First-principles data

PET-MAD-S 1.6 (machine-learned potential) predicts that Pd4Cd3Ag2 in Immm has a ΔH<sub>f</sub> of -0.28 eV/atom.

DFT (PBEsol) gives Sr<sub>2</sub>CoO<sub>3</sub>H in Immm a ΔH<sub>f</sub> of -1.92 eV/atom.

r2SCAN meta-GGA predicts that AlB<sub>4</sub>Sb<sub>3</sub>As<sub>2</sub> in R3m has a ΔH<sub>f</sub> of 0.28 eV/atom.

r²SCAN+SOC gives AgSnBi in P-43m (remark: doubtful: it includes the strain energy of another functional's geometry) a ΔH<sub>f</sub> of 0.16 eV/atom.

PBEsol+D3(BJ) predicts that PbZn5Te6 in P3m1 (remark: doubtful: it includes the strain energy of another functional's geometry) has a ΔH<sub>f</sub> of -0.22 eV/atom.

MS2 predicts that PbGe<sub>2</sub>Si<sub>5</sub> in Pmm2 (remark: doubtful: it includes the strain energy of another functional's geometry) has a ΔH<sub>f</sub> of 0.22 eV/atom.

r2SCAN meta-GGA gives CuInSnSe<sub>4</sub> in Imma a ΔH<sub>f</sub> of -0.49 eV/atom.

r2SCAN meta-GGA predicts that FeCoNi2 in Pmmm (remark: doubtful: it includes the strain energy of another functional's geometry) has a ΔH<sub>f</sub> of -0.08 eV/atom.

DFT (PBEsol) gives CoCuInSb in P2/m a ΔH<sub>f</sub> of -0.02 eV/atom.

PET-OMat-S (machine-learned potential) gives Cu<sub>2</sub>CdPbS<sub>3</sub>Te in Cm a ΔH<sub>f</sub> of -0.27 eV/atom.

r2SCAN meta-GGA predicts that SrBiO<sub>3</sub> in C2/m has a ΔH<sub>f</sub> of -2.01 eV/atom.

HSE06 hybrid DFT predicts that Rb2TeO2F4 in I4/m has a ΔH<sub>f</sub> of -2.14 eV/atom.

PBEsol+D3(BJ) predicts that Zn2GeTe4 in I-42m (remark: doubtful: it includes the strain energy of another functional's geometry) has a ΔH<sub>f</sub> of -0.12 eV/atom.

HSE06 hybrid DFT predicts that H4SnNI3 in R3 has a ΔH<sub>f</sub> of -0.55 eV/atom.

MACE-MPA-0 (machine-learned potential) predicts that Ca<sub>4</sub>BiSe<sub>2</sub>Cl in I4/mmm has a ΔH<sub>f</sub> of -1.71 eV/atom.

WC predicts that ScWN<sub>3</sub> in Pmc2<sub>1</sub> (remark: doubtful: it includes the strain energy of another functional's geometry) has a ΔH<sub>f</sub> of -1.22 eV/atom.